Computed values

formula & case & functional & remark & energy of reaction from the separated gas molecule and glass, negative when energetically favored [eV] \\
\hline
amorphous SnO2 & reaction Sn-O + H2O → Sn-OH + H-O of one molecule with one Sn-O bond, at one 2.05 Å bond picked for a low transition state, with the attacked Sn bonded to 5 O, and the leaving O to 3 Sn at angles of 106° and 126° to the bond & rev-vdW-DF2 on r2SCAN+rVV10 geometries & the same calculation in r2SCAN+rVV10 missed its lab check on reaction energies; a learned potential made the glass; other bonds change too; the search is unsure in glasses with a metal; the attacked bond doesn't fully break & -0.50 \\